First-principles data

According to r²SCAN, the (01-17) surface of NV4 [P3121, #152] has a WF of 4.2 eV.

According to r²SCAN, the (114) surface of Ir4Be3Si [I4/mmm] has a WF of 5.2 eV.

According to r²SCAN, the (021) surface of Pd4P [Cmmm] has a WF of 4.8 eV.

At the r²SCAN level, the (2-1-12) surface of Cr4SSe3Zn [P-31m, #162] shows a WF of 4.2 eV.

At the GGA-PBEsol level, the (113) surface of Mg2P2Pd5 [P4/mmm, #123] shows a WF of 4.5 eV.

According to r²SCAN, the (011) surface of Pd3P [Pnma] has a WF of 4.9 eV.

According to r²SCAN, the (101) surface of B6Mn5 [Cmmm, #65] has a WF of 4.8 eV.

At the r²SCAN level, the (001) surface of CuNa3O12Sb2Ta2 [P42/n, #86] shows a WF of 5.6 eV.